Q: What does r2SCAN give for ScNi5P2 (space group Immm)?
A: The plasma frequency ω_p is 3.11 eV, the Fermi velocity v_F (rms) is 2.67 ×10⁵ m/s, the product of electrical resistivity ρ and carrier mean free path λ is 15.7 ×10⁻¹⁶ Ω m², the minimum plasma frequency is 2.84 eV, the largest principal plasma frequency is 3.27 eV and the ρλ product along the best axis is 14.3 ×10⁻¹⁶ Ω m².

Task: estimate the r2SCAN+rVV10 result for Ge4P3 (space group R-3m).
Answer: plasma frequency ω_p 5.48 eV, Fermi velocity v_F (rms) 9.21 ×10⁵ m/s, product of electrical resistivity ρ and carrier mean free path λ 16.2 ×10⁻¹⁶ Ω m², minimum plasma frequency 3.94 eV, largest principal plasma frequency 6.10 eV and ρλ product along the best axis 13.6 ×10⁻¹⁶ Ω m²

Q: What does r2SCAN give for the niobium nickel silicide Nb2NiSi2 (space group Immm)?
A: The plasma frequency ω_p is 2.60 eV, the Fermi velocity v_F (rms) is 3.89 ×10⁵ m/s, the product of electrical resistivity ρ and carrier mean free path λ is 29.8 ×10⁻¹⁶ Ω m², the minimum plasma frequency is 2.29 eV, the largest principal plasma frequency is 3.09 eV and the ρλ product along the best axis is 21.0 ×10⁻¹⁶ Ω m².

Q: What does r2SCAN give for intermetallic Mg2RhPt9 (space group P4/mmm)?
A: The plasma frequency ω_p is 3.70 eV, the Fermi velocity v_F (rms) is 2.99 ×10⁵ m/s, the product of electrical resistivity ρ and carrier mean free path λ is 11.9 ×10⁻¹⁶ Ω m², the minimum plasma frequency is 2.52 eV, the largest principal plasma frequency is 4.17 eV and the ρλ product along the best axis is 9.64 ×10⁻¹⁶ Ω m².

Task: estimate the r2SCAN result for intermetallic NbW5 (space group Cmmm).
Answer: plasma frequency ω_p 6.75 eV, Fermi velocity v_F (rms) 8.79 ×10⁵ m/s, product of electrical resistivity ρ and carrier mean free path λ 10.2 ×10⁻¹⁶ Ω m², minimum plasma frequency 6.68 eV, largest principal plasma frequency 6.86 eV and ρλ product along the best axis 10.0 ×10⁻¹⁶ Ω m²

Task: estimate the r2SCAN+rVV10 result for the titanium tantalum telluride TiTaTe4 (space group C2/m).
Answer: plasma frequency ω_p 3.47 eV, Fermi velocity v_F (rms) 4.90 ×10⁵ m/s, product of electrical resistivity ρ and carrier mean free path λ 20.9 ×10⁻¹⁶ Ω m², minimum plasma frequency 1.45 eV, largest principal plasma frequency 4.22 eV and ρλ product along the best axis 14.6 ×10⁻¹⁶ Ω m²

Q: What does r2SCAN give for the molybdenum beryllium boride Mo4BeB3 (space group Pmm2)?
A: The plasma frequency ω_p is 5.57 eV, the Fermi velocity v_F (rms) is 5.65 ×10⁵ m/s, the product of electrical resistivity ρ and carrier mean free path λ is 9.74 ×10⁻¹⁶ Ω m², the minimum plasma frequency is 4.92 eV, the largest principal plasma frequency is 6.25 eV and the ρλ product along the best axis is 7.49 ×10⁻¹⁶ Ω m².

Task: estimate the r2SCAN result for intermetallic Y2Ni3 (space group Immm).
Answer: plasma frequency ω_p 3.14 eV, Fermi velocity v_F (rms) 2.56 ×10⁵ m/s, product of electrical resistivity ρ and carrier mean free path λ 14.3 ×10⁻¹⁶ Ω m², minimum plasma frequency 2.78 eV, largest principal plasma frequency 3.57 eV and ρλ product along the best axis 11.5 ×10⁻¹⁶ Ω m²

Task: estimate the r2SCAN result for NaRe2O2F6 (space group C2/m).
Answer: plasma frequency ω_p 4.18 eV, Fermi velocity v_F (rms) 6.79 ×10⁵ m/s, product of electrical resistivity ρ and carrier mean free path λ 19.7 ×10⁻¹⁶ Ω m², minimum plasma frequency 0.03 eV, largest principal plasma frequency 7.24 eV and ρλ product along the best axis 6.57 ×10⁻¹⁶ Ω m²

Q: What does r2SCAN give for intermetallic La2MgPt3Sn4 (space group P-4m2)?
A: The plasma frequency ω_p is 4.33 eV, the Fermi velocity v_F (rms) is 6.76 ×10⁵ m/s, the product of electrical resistivity ρ and carrier mean free path λ is 18.5 ×10⁻¹⁶ Ω m², the minimum plasma frequency is 3.16 eV, the largest principal plasma frequency is 4.81 eV and the ρλ product along the best axis is 15.3 ×10⁻¹⁶ Ω m².

Task: estimate the r2SCAN result for intermetallic Ba3NiZn3 (space group C2/m).
Answer: plasma frequency ω_p 2.31 eV, Fermi velocity v_F (rms) 3.13 ×10⁵ m/s, product of electrical resistivity ρ and carrier mean free path λ 30.9 ×10⁻¹⁶ Ω m², minimum plasma frequency 2.11 eV, largest principal plasma frequency 2.57 eV and ρλ product along the best axis 25.2 ×10⁻¹⁶ Ω m²

Q: What does r2SCAN give for intermetallic Ir5Zn (space group P4/mmm)?
A: The plasma frequency ω_p is 7.10 eV, the Fermi velocity v_F (rms) is 5.51 ×10⁵ m/s, the product of electrical resistivity ρ and carrier mean free path λ is 5.85 ×10⁻¹⁶ Ω m², the minimum plasma frequency is 5.39 eV, the largest principal plasma frequency is 7.82 eV and the ρλ product along the best axis is 4.88 ×10⁻¹⁶ Ω m².